When Zr3Ta3C4 in P-3m1 (at 5 gigapascals) is calculated with PBEsol, the near-Fermi-level density of states (DOS, window half-width ≈ 0.2 eV) is 0.441 states/eV per atom.